DFT results

When Ba4Cu2Sb3P (space group Cm, #8) is calculated with r2SCAN+rVV10, the E_form is -0.91 eV per atom.